Crystal & Symmetry & System & Method & Result & experiment \\
\hline
Br$_{4}$CoCr$_{3}$S$_{4}$ & - & isolated sheet & r2SCAN meta-GGA & VBM depth below vacuum 6.44 eV & - \\
ordered Hg$_{0.5}$Zn$_{0.5}$Se$_{0.5}$S$_{0.5}$ & R3m & - & r2SCAN+D3(BJ) & volume 23.8 Å3/atom & - \\
ordered AlP$_{0.4}$As$_{0.6}$(1 0 0) & Imm2 & 5.9 Å thin film & PBE+D4 & VBM depth below vacuum 5.49 eV & - \\
AlNaSi & - & slab cut parallel to the (100) plane, with a thickness of about 8 Å & DFT-LDA & VBM depth below vacuum 3.50 eV & - \\
S$_{8}$Sn$_{3}$Zr & P2/m & isolated sheet, layer number N = 1 & PBE+D3(BJ) & VBM depth below vacuum 6.58 eV & - \\
Ga3P3H2 & R3m & sheet, 2 layers & PBE+D3(BJ) & energy of cleavage 0.36 J m⁻² & - \\
CuTh$_{2}$(1 0 1) & I4/mcm & 4.4 Å thin film & r2SCAN meta-GGA & theoretical bandgap energy 0.00 eV & bulk CuTh2 (I4/mcm): band gap 0 eV (a metal, no gap) \\
AlAsIn$_{2}$P$_{2}$(11-20) & P3m1 & 8.2 Å thin film & HSEsol & theoretical direct band gap 2.146 eV & - \\